DFT results

We ran HSE06 on a complex of a substitutional Ba impurity at the Hf site and a substitutional Ti impurity at the Hf site in monoclinic hafnium oxide (charge -3, spin 1/2, about C1 symmetry, nucleus: Hf with 7 O at 2.03 to 2.26 Å, 3.34 Å from the atom with the most spin) and found that its Voronoi atomic spin population ρ is 0.003 electrons and its N$_{d}$↑ − N$_{d}$↓ in the atom's PAW sphere is 0.003 electrons. We ran HSE06-D3(BJ)//r2SCAN+rVV10 on the etch step (*O)SiCl3 + HCl(g) → *OH + SiCl4(g) (HCl breaking the last Si-O back bond; once the site has reacted with 2 HCl) on α-cristobalite SiO2(101) with 4.9 single silanols per nm² (1.63 nm² cell) and found that its calculated electronic gap of the starting thin slab model, counting surface states is 7.49 eV, its position of the slab's highest filled level prior to reaction, with the vacuum level set to zero is -8.91 eV, its energy of the lowest unoccupied state of the initial slab, referenced to vacuum is -1.42 eV, its calculated gap between the highest occupied and lowest unoccupied levels of the thin slab, surface states included, after the step and loss of any gaseous product is 7.71 eV, its E$_{HOMO}$ − E$_{vac}$ of the slab (after the step, any gaseous product desorbed) is -9.09 eV and its position of the slab's lowest empty electronic level after the step and loss of any gaseous product (vacuum level set to zero) is -1.39 eV. When an In atom (neighbours O at 2.07, 2.08, 2.12, 2.19 and 2.28 Å; nearest metal In at 3.18 Å; 2.79 Å from the defect) at interstitial H (charge +1; as a hydroxyl; nearest metals In at 2.4 Å, In at 2.6 Å, Zn at 2.8 Å, In at 2.8 Å and In at 2.8 Å) in amorphous In-Zn oxide (In:Zn = 5:1) is calculated with r²SCAN (remark: not checked against measurements; a learned potential made the glass; without the cell's charged background, about 0.2 eV higher per unit of positive charge; with the core hole its sign may differ), the initial-state chemical shift of the In 1s binding energy from its mean in the defect-free film is 0.41 eV and the initial-state chemical shift of the In 1s XPS binding energy from the same atom's defect-free value is 0.47 eV. We ran rev-vdW-DF2 on H absorbed interstitially below the ferromagnetic Co(0001) surface (adsorbate density 10.5 H nm⁻² (5/cell), lowest-energy position of the weakest-bound atom for depths from 2.15 to 4.3 Å, remaining adsorbates on the surface) (remark: this method missed its lab check on pure metals) and found that its relative energy vs. surface H is 0.60 eV.